DFT results

| crystal | case | method | remark | formation energy with Fermi level at valence band top (charge -3) [eV] |
|---|---|---|---|---|
| 4H-silicon carbide | point defect Pt(Si), on the 2b site with 4 C neighbours at a mean 1.89 Å, in the growth that favours it most, with chemical potentials relative to the elements of -0.86 eV for Pt and -0.59 eV for Si | r2SCAN with HSE06 band edges | an unsure finite-size correction; not checked against measurements | 13.68 |